Simulation summary

Nb12 O29 (C2/m), +0.8% biaxial strain in the (100) plane
functional: PBEsol
density of electronic states g(E) within roughly 0.4 eV on either side of the Fermi level: 0.177 states/eV per atom
ΔE vs. the undeformed cell: 1.519 meV per atom
mean in-plane stress (negative in compression): 2.192 GPa

Pb2 Se1 Te4 Zn3 (Immm)
functional: r2SCAN
calculated density: 7.306 g/cc
nearest-neighbor distance averaged over all atoms: 2.857 angstrom
a-axis lattice constant: 4.156 angstrom
length of lattice vector b: 6.254 angstrom
c-axis lattice parameter: 20.98 angstrom
average Zn-site bond length (6 nearest neighbors): 2.970 angstrom